Relaxed structures from a DFT study of interstitial H near the interface of HfO2/SiO2 on Si(110)

They can include metastable forms and reference structures, such as a clean host or a free molecule. Learned potentials proposed many of the starting structures, and made any amorphous part.

A periodic cell (H9Hf68O260Si244, charge -1), relaxed in HSE06:
581
Lattice="10.8885 11.549 0 -10.8885 11.549 0 -0.6497 0.8591 35.8661" pbc="T T T"
Si 2.406 5.862 0.187
Si 2.405 17.412 0.189
Si -2.863 6.002 0.306
Si 1.179 7.913 0.33
Si -4.167 7.98 0.275
Si 6.722 7.982 0.274
Si -8.338 9.868 0.258
Si 2.551 9.865 0.257
Si -2.977 10.044 0.349
Si 7.912 10.046 0.347
Si -2.862 17.553 0.302
Si 1.18 19.465 0.333
Si -4.117 15.516 0.367
Si 6.769 15.516 0.369
Si -4.38 11.936 0.534
Si 6.508 11.937 0.531
Si -2.773 13.604 0.529
Si 8.116 13.605 0.528
Si -8.292 13.693 0.483
Si 2.597 13.692 0.481
Si 1.119 3.949 0.553
Si -9.647 11.782 0.569
Si 1.242 11.78 0.568
Si 1.12 15.498 0.554
Si 3.935 5.971 2.09
Si 3.934 17.52 2.092
Si -5.575 7.915 2.193
Si 5.314 7.915 2.191
Si -6.993 9.806 2.23
Si 3.895 9.805 2.228
Si -1.545 5.986 2.292
Si -0.162 7.924 2.293
Si -1.552 9.861 2.277
Si -5.529 15.624 2.283
Si 5.357 15.624 2.285
Si -1.543 17.536 2.288
Si -0.161 19.475 2.294
Si -1.551 21.412 2.275
Si -1.441 2.106 2.426
Si -5.701 11.762 2.408
Si 5.188 11.761 2.405
Si -6.948 13.734 2.388
Si -1.441 13.654 2.429
Si 3.939 13.733 2.388
Si -0.113 0.179 2.458
Si -0.186 4.064 2.457
Si -0.113 11.726 2.458
Si -0.186 15.613 2.457
Si 2.599 5.995 4.117
Si 2.599 17.546 4.121
Si -2.876 6.004 4.221
Si -4.264 7.902 4.169
Si 1.196 7.899 4.214
Si 6.626 7.903 4.166
Si -8.313 9.804 4.204
Si -2.887 9.817 4.216
Si 2.575 9.801 4.202
Si 8.002 9.819 4.214
Si -4.241 11.743 4.247
Si 6.648 11.744 4.244
Si -4.22 15.63 4.232
Si 6.666 15.63 4.234
Si -2.874 17.554 4.217
Si 1.197 19.45 4.216
Si 1.214 4.099 4.314
Si -9.632 11.744 4.311
Si 1.256 11.741 4.31
Si -8.339 13.717 4.275
Si -2.897 13.677 4.263
Si 2.549 13.715 4.276
Si 7.991 13.679 4.26
Si 1.217 15.647 4.313
Si -1.524 5.996 6.146
Si 3.924 5.989 6.095
Si -5.6 7.901 6.102
Si 5.289 7.901 6.098
Si -6.945 9.823 6.13
Si -1.521 9.817 6.145
Si 3.944 9.822 6.126
Si 5.287 11.757 6.147
Si -5.595 15.621 6.136
Si 5.294 15.621 6.142
Si -1.519 17.547 6.141
Si 3.923 17.537 6.098
Si -1.518 21.374 6.143
Si -0.161 0.209 6.162
Si -1.517 2.143 6.176
Si -0.157 4.079 6.226
Si -0.143 7.899 6.153
Si -0.16 11.749 6.163
Si -5.603 11.759 6.15
Si -6.948 13.696 6.162
Si -1.512 13.686 6.179
Si 3.943 13.695 6.16
Si -0.158 15.626 6.222
Si -0.141 19.454 6.153
Si -4.271 7.898 8.033
Si 6.629 7.909 8.021
Si -9.658 11.761 8.031
Si 1.238 11.753 8.027
Si -2.891 17.544 8.041
Si -2.889 5.992 8.052
Si 2.588 5.974 8.062
Si 1.237 7.911 8.059
Si -8.304 9.841 8.06
Si -2.904 9.817 8.064
Si 2.589 9.829 8.059
Si 7.988 9.828 8.059
Si -4.247 11.761 8.064
Si 6.639 11.768 8.062
Si -8.314 13.699 8.074
Si -2.879 13.688 8.104
Si 2.582 13.692 8.076
Si 8.012 13.689 8.104
Si -4.239 15.61 8.058
Si 1.219 15.61 8.14
Si 6.647 15.61 8.066
Si 2.585 17.526 8.068
Si 1.237 19.466 8.062
Si 1.207 4.068 8.153
Si -1.46 6.001 9.912
Si -5.65 7.907 9.944
Si 5.268 7.909 9.936
Si -0.177 11.736 9.866
Si -1.462 17.558 9.9
Si -0.191 23.303 9.865
Si -1.491 2.143 10.019
Si 3.945 5.959 10.013
Si -0.122 7.921 9.97
Si -6.985 9.845 10.026
Si -1.521 9.822 9.97
Si 3.921 9.841 10.017
Si -5.62 11.768 9.97
Si 5.277 11.762 9.975
Si -6.993 13.7 10.021
Si -1.471 13.679 10.01
Si 3.906 13.696 10.02
Si -5.575 15.589 9.993
Si 5.32 15.588 10.012
Si 3.922 17.491 10.032
Si -0.134 19.484 9.964
Si -1.528 21.386 9.973
Si -0.138 4.082 10.103
Si -0.153 15.63 10.068
Si 1.142 11.74 11.748
Si -2.807 6.04 11.787
Si -4.192 7.906 11.76
Si 6.715 7.907 11.767
Si -9.779 11.765 11.76
Si -4.214 11.783 11.839
Si 6.7 11.84 11.822
Si -8.519 13.75 11.843
Si -4.024 15.585 11.785
Si 6.875 15.603 11.801
Si -2.802 17.565 11.778
Si 1.273 7.871 11.872
Si -2.853 9.841 11.922
Si 8.027 9.863 11.924
Si 2.386 13.727 11.853
Si 1.239 19.433 11.877
Si 2.592 5.948 11.962
Si -8.384 9.871 11.959
Si 2.541 9.851 11.96
Si -2.777 13.62 11.966
Si 8.183 13.692 12.035
Si 2.545 17.505 11.985
Si 1.041 15.625 12.121
Si 1.063 4.119 12.152
H -1.246 3.415 12.485
Si -5.497 15.654 13.516
Si 5.386 15.658 13.521
Si -5.731 11.989 13.588
Si 5.186 11.984 13.583
Si -7.041 13.902 13.582
Si 3.861 13.889 13.598
Si -5.512 8.016 13.66
Si 5.392 8 13.666
Si -6.797 9.931 13.721
Si 4.122 9.929 13.737
Si -0.129 11.711 13.685
Si -0.169 23.312 13.696
Si -1.601 5.997 13.766
Si 4.094 6.01 13.779
Si -0.073 7.774 13.764
Si -1.393 9.684 13.815
Si -1.613 17.545 13.78
Si 4.075 17.556 13.793
Si -0.101 19.343 13.775
Si -1.407 21.267 13.827
Si -0.529 3.941 14.004
Si -1.662 13.448 14.093
Si -0.448 15.544 14.13
Si 9.126 13.452 14.197
O -9.689 11.899 14.675
O 1.229 11.859 14.664
H -5.006 12.226 14.838
H 5.925 12.243 14.821
H -2.566 6.24 14.876
O -4.547 8.349 14.949
H -2.602 17.744 14.876
O 6.352 8.281 14.969
O -7.571 14.335 15.116
O 3.308 14.334 15.124
O 0.83 7.806 15.173
O -5.232 15.51 15.185
O 5.642 15.521 15.194
O 0.803 19.312 15.185
O 3.536 5.483 15.274
O -2.142 9.338 15.253
O -7.049 9.723 15.35
O 3.514 17.031 15.287
O -2.175 20.925 15.259
O 3.853 9.697 15.361
O -2.631 13.025 15.39
O 8.223 12.904 15.488
O 0.162 4.232 15.579
O 0.229 15.779 15.647
Si -6.758 15.589 15.824
Si 4.119 15.589 15.835
Si -3.614 9.233 15.913
Si 7.255 9.195 15.933
O -4.033 10.793 16.11
O 6.754 10.723 16.165
Si -9.669 11.521 16.228
Si 1.253 11.527 16.23
O 0.421 21.67 16.33
O 0.425 10.149 16.375
Si 0.911 20.149 16.549
Si 0.914 8.617 16.552
Si -3.262 12.137 16.613
Si 7.557 12.042 16.681
Si -7.468 9.906 16.873
Si 3.439 9.897 16.884
O -8.226 11.337 16.923
O 2.695 11.338 16.921
O 0.513 12.689 17.009
Si -0.176 4.48 17.112
O -10.441 12.624 17.057
O 2.406 8.672 17.179
Si -0.148 16.04 17.182
O 2.408 20.211 17.161
O -1.529 5.364 17.335
O -3.702 8.493 17.335
O 7.211 8.448 17.352
O -6.822 15.471 17.416
O 4.052 15.472 17.428
O -1.504 16.919 17.356
O -4.342 12.97 17.516
O -2.095 11.656 17.634
O 6.498 12.9 17.581
O -0.064 8.028 17.669
O 8.726 11.539 17.688
O -0.051 19.581 17.691
O 1.005 5.232 17.95
O -0.493 3.154 17.991
O -0.476 14.704 18.023
O 1.035 16.796 17.993
O -6.389 9.913 18.082
O 4.511 9.902 18.1
Si 0.446 1.929 18.396
Si 0.477 13.471 18.392
O -3.853 5.876 18.647
Si -2.262 5.74 18.693
Si -2.251 17.294 18.713
O -3.841 17.422 18.661
O -8.976 13.855 18.993
O 1.93 13.862 19.006
O -1.92 7.318 19.144
Si -4.369 13.349 19.096
Si 6.507 13.327 19.144
Hf -4.037 7.933 19.157
Si -0.419 7.988 19.218
O -1.906 18.868 19.166
Hf -4.034 19.479 19.181
Si -0.409 19.543 19.239
O -3.582 14.713 19.343
Hf -7.247 15.26 19.317
Hf 3.649 15.259 19.337
O 7.291 14.699 19.353
Si 1.212 5.51 19.547
Hf -1.766 11.127 19.481
Hf 9.129 11.119 19.531
Si -6.671 9.482 19.638
O -0.105 12.557 19.634
Si 1.234 17.078 19.595
O -0.138 1.039 19.662
O -6.118 7.909 19.659
O 4.772 7.903 19.672
Si 4.219 9.477 19.655
O -5.877 13.601 19.739
O 2.798 5.54 19.781
O 4.999 13.595 19.776
O 2.819 17.107 19.821
O -3.176 9.62 19.871
O 7.708 9.605 19.92
O 0.564 6.953 19.962
O -0.52 9.424 19.961
O -3.622 12.159 19.957
O 7.264 12.157 20.023
O 0.581 18.521 19.991
O -0.515 20.974 19.99
O -1.91 4.98 20.081
O -8.16 9.793 20.126
O 2.729 9.794 20.133
O -1.9 16.529 20.095
O 0.551 4.347 20.453
O 0.562 15.911 20.479
O -5.887 16.336 20.493
O 5.008 16.331 20.502
Hf -3.904 4.552 20.719
O -5.661 10.134 20.713
O 5.223 10.122 20.743
Hf -3.908 16.1 20.717
O -4.199 6.723 21.01
O -4.196 18.268 21.022
Hf -9.287 13.016 21.058
Hf 1.605 13.012 21.064
O -7.894 14.491 21.112
O 2.991 14.498 21.13
Hf 4.49 6.644 21.42
Hf 4.487 18.194 21.411
O -1.858 11.286 21.522
Hf 6.903 10.746 21.622
Hf -3.98 10.76 21.581
O 9.027 11.266 21.569
O -7.725 12.028 21.785
O 3.163 12.029 21.796
Hf -0.801 4.644 21.908
Hf -0.802 16.211 21.927
O 3.088 7.964 22.027
O -10.172 11.199 21.985
O 0.714 11.197 21.984
Hf -6.305 13.645 21.956
Hf 4.581 13.649 21.976
O 3.088 19.515 22.024
O -1.351 7.456 22.099
Hf -8.409 9.997 22.132
Hf 2.477 9.996 22.138
O -4.511 14.61 22.059
O 6.378 14.614 22.07
O -1.353 18.984 22.117
Hf -0.904 9.435 22.224
Hf -0.904 20.97 22.257
O -2.817 5.028 22.512
O -2.827 16.567 22.521
O -3.107 9.213 22.589
O -5.236 12.003 22.618
O 5.643 12.005 22.634
O -3.094 20.75 22.642
O -1.457 2.871 22.698
O -1.449 14.431 22.703
O 1.004 2.16 22.814
O 3.39 5.574 22.784
Hf -3.16 7.122 22.802
O 1.003 13.704 22.819
O 3.397 17.128 22.791
Hf -3.164 18.659 22.822
O 0.94 8.778 22.936
O 0.947 20.328 22.945
O 0.507 5.546 22.97
O 0.517 17.097 22.988
O -5.288 7.393 23.102
O 5.596 7.391 23.107
Hf -0.759 12.427 23.232
Hf 10.134 12.422 23.235
Hf 1.77 6.97 23.438
Hf 1.781 18.523 23.448
O -7.138 14.437 23.706
O 3.746 14.441 23.723
Hf -3.323 14.453 23.747
O -7.11 10.017 23.753
O 3.766 10.015 23.765
Hf 7.567 14.44 23.752
O -1.102 10.494 23.888
O -2.664 12.525 23.88
O 8.224 12.513 23.888
O -1.075 22.044 23.915
O -4.919 16.227 24.456
O 5.968 16.226 24.457
Hf -6.884 16.381 24.519
Hf 4.005 16.385 24.527
Hf -6.018 8.488 24.614
Hf 4.859 8.485 24.62
O -4.618 10.122 24.631
O 6.258 10.121 24.631
Hf -5.931 11.674 24.564
Hf 4.944 11.673 24.576
O -2.565 6.709 24.748
Hf -8.984 13.845 24.724
Hf 1.897 13.849 24.73
O 3.319 7.099 24.829
O -4.844 13.413 24.804
O 6.044 13.408 24.812
O -2.561 18.228 24.757
O 3.327 18.658 24.834
O -10.695 12.709 25.006
O 0.186 12.704 25.007
O -7.768 12.325 25.249
O 2.084 4.275 25.258
O 3.11 12.328 25.255
O 2.081 15.828 25.267
O 0.68 6.795 25.354
Hf -2.623 10.534 25.401
Hf 8.26 10.532 25.399
O 0.686 18.348 25.362
O -2.951 3.511 25.649
O -2.951 15.058 25.65
Hf -3.75 5.441 26.01
O -5.031 7.082 25.998
O -1.222 9.188 25.983
Hf -3.755 16.98 26.022
O -5.032 18.63 26
O -1.256 20.711 25.98
Hf -1.1 7.317 26.111
Hf -1.102 18.847 26.119
O -1.998 12.017 26.467
O 8.904 12.006 26.465
O 3.894 5.403 26.649
O -6.395 9.225 26.587
O 4.486 9.218 26.591
O -5.657 11.8 26.627
O 5.215 11.799 26.636
Hf -4.451 13.878 26.746
Hf 6.431 13.893 26.748
O 3.889 16.959 26.654
Hf 1.753 5.673 26.793
Hf 1.75 17.225 26.802
O -9.288 13.604 26.88
O 1.59 13.606 26.884
Hf -10.987 12.075 27.044
Hf -0.107 12.076 27.046
O -3.536 9.868 27.08
O 7.34 9.885 27.082
O -6.482 14.104 27.212
O 4.401 14.112 27.216
O -2.31 6.128 27.323
O -2.318 17.672 27.337
O -9.161 10.832 27.37
O 1.726 10.836 27.372
Hf -7.646 12.349 27.404
Hf 3.235 12.353 27.411
O -4.658 15.804 27.422
O 6.227 15.82 27.415
Hf -6.44 7.337 27.455
Hf 4.449 7.329 27.459
O 0.144 4.682 27.569
O 2.434 7.535 27.603
O 0.138 16.232 27.575
O 2.435 19.09 27.606
Hf -5.19 10.21 27.907
Hf 5.687 10.208 27.912
O -0.141 7.426 27.98
O -0.139 18.971 27.985
Hf 1.112 9.039 28.269
Hf 1.113 20.587 28.273
Hf -6.493 15.73 28.428
Hf 4.393 15.741 28.429
O -0.427 1.767 28.472
O 2.456 4.557 28.467
O -0.497 10.461 28.485
O -4.057 13.129 28.503
O 6.835 13.147 28.501
O -0.434 13.317 28.475
O 2.452 16.106 28.474
O -0.497 22.008 28.482
Hf 1.035 3.052 28.696
Hf 1.029 14.601 28.7
O -5.562 8.508 28.93
O 5.327 8.501 28.933
Hf -1.122 5.68 28.978
O -6.613 11.436 29.009
O 4.271 11.438 29.016
Hf -1.125 17.229 28.989
O -5.987 17.609 29.029
O 4.897 17.619 29.029
O -8.261 13.386 29.263
O 2.621 13.386 29.268
O -2.634 4.625 29.728
O -2.826 11.282 29.71
O 8.059 11.288 29.699
O -2.638 16.176 29.739
Si -1.35 10.655 29.859
Si -1.357 22.203 29.852
Si -3.575 12.691 29.969
Si 7.314 12.698 29.964
O 0.192 4.346 30.131
O 1.75 8.959 30.07
O 0.187 15.894 30.138
O 1.747 20.51 30.075
O -6.21 14.842 30.326
O 4.676 14.85 30.326
O -1.596 9.19 30.394
O -1.617 20.737 30.379
O -1.168 6.745 30.645
Hf -5.527 7.237 30.63
Hf 5.361 7.228 30.632
Hf -6.789 12.687 30.585
Hf 4.097 12.695 30.588
O -2.563 13.745 30.626
O 8.33 13.746 30.626
O -1.168 18.297 30.654
O -0.436 11.517 30.867
O -4.866 12.451 30.9
O 6.023 12.459 30.894
O -0.445 23.058 30.867
O -3.664 7.605 31.003
O -3.667 19.144 31.018
Si -2.717 3.745 31.069
Si -2.72 15.291 31.076
Si -2.1 7.916 31.217
Si -2.104 19.467 31.219
O -6.896 8.402 31.382
O 3.992 8.394 31.382
Si 2.4 8.491 31.493
Si 2.4 20.042 31.496
O 0.433 2.327 31.648
Si 0.053 3.907 31.704
O 0.437 13.879 31.658
Si 0.051 15.457 31.711
Si -5.696 15.597 31.722
Si 5.195 15.604 31.72
O -6.043 17.146 31.702
O 4.851 17.154 31.702
O 1.793 7.051 31.913
O -4.101 15.447 31.887
O 6.791 15.453 31.879
O 1.799 18.599 31.915
O -1.499 4.085 32.105
O -7.592 11.781 32.126
O 3.299 11.786 32.13
Si -11.1 12.459 32.135
Si -0.208 12.46 32.14
O -1.501 15.63 32.112
O 1.103 4.671 32.659
O 2 9.524 32.654
O 1.101 16.224 32.664
O 1.997 21.071 32.659
O -1.925 8.307 32.775
O -6.461 14.67 32.831
O 4.431 14.676 32.83
O -1.917 19.872 32.773
O -1.595 12.662 32.939
O 9.293 12.666 32.937
Si -8.602 11.033 33.142
Si 2.289 11.033 33.142
O -10.018 11.796 33.113
O 0.872 11.794 33.119
Si 1.289 6.205 33.183
Si 1.29 17.758 33.186
O -0.179 6.625 33.67
O -0.178 18.183 33.671
Si -1.309 7.673 34.102
Si -1.308 19.231 34.1
O 2.273 6.421 34.473
Si -1.915 12.707 34.515
Si 8.974 12.709 34.513
Si -6.522 14.623 34.461
Si 4.367 14.625 34.46
O 2.273 17.972 34.476
O -8.138 10.938 34.702
O 2.753 10.933 34.702
O -2.455 6.879 34.913
H -5.712 8.807 34.946
H 5.177 8.809 34.944
O -2.702 11.34 34.909
O 8.187 11.343 34.907
O -2.731 14.047 34.934
O 8.157 14.049 34.932
O -8.062 14.631 34.944
O 2.827 14.631 34.943
O -2.457 18.435 34.906
O -0.624 8.829 35.002
O -5.839 13.255 35.011
O 5.051 13.257 35.008
O -5.757 15.969 34.961
O 5.13 15.972 34.963
O -0.625 20.384 35.006
O -0.496 1.26 35.237
O -0.497 12.808 35.238
H -0.471 4.631 35.279
H -0.471 16.184 35.28
